Calculated properties

| Crystal | Symmetry | Theory | Result |
|---|---|---|---|
| La2CoSn | R3m | DFT (LDA) | formation energy -0.36 eV per atom |
| K2Pb2Se3 | C2/m | BLYP | formation energy -0.97 eV per atom |
| Mo3Ta2Nb | Amm2 | DFT-PBEsol | resistivity at 300 K 6.0 μΩ cm |
| ScHfB4 | Immm | hybrid DFT (HSE06) | density of states within about 0.2 eV of the Fermi level 0.155 states/eV per atom |